Calculated properties

| Compound | System | Functional | Remark | Result |
|---|---|---|---|---|
| bare Al(111) surface | surface Al atom (bonded to 8 Al, and to N of the adsorbate; 0.1 Å above the adsorbate-free surface's top heavy atom; one of 2 alike) beside intact adsorbed NO, coverage = 0.91/nm2 | RPBE ΔSCF on r2SCAN+rVV10 geometries | its lab check passed, but had no case like this; at best metastable, as a reacted form is lower | Al 2p3/2 core-level binding energy (CLBE, Fermi-level reference, aligned to one measured peak) 72.77 eV; Al 2p3/2 binding energy shift relative to the substrate peak 0.13 eV |
| AlN(0001) with 3/4 ML of F (1 ML = one per top-layer Al atom) | surface Al atom (bonded to 3 N and F; 1.8 Å below the adsorbate-free surface's top heavy atom; one of 2 alike) beside intact adsorbed HBr, coverage = 1.00/nm2 | PBEsol ΔSCF on r2SCAN+rVV10 geometries | its lab check passed, but had no case like this; the slab has an unscreened polarization field; the slab's own field lowers the top's lines by roughly 0.55 eV against the substrate's; its calibration, in a metal, may not carry over; at best metastable, as a reacted form is lower; a bond of the surface opens | Al 2p3/2 binding energy (referenced to the vacuum level of the adsorbate-free surface, calibrated to one measured line) 80.73 eV |